{"formula": "SrCa2CuSi2O8", "sg": "P-3m1, No. 164", "xc": "revTPSS", "magnetic moment [Bohr magnetons per atom]": 0.07}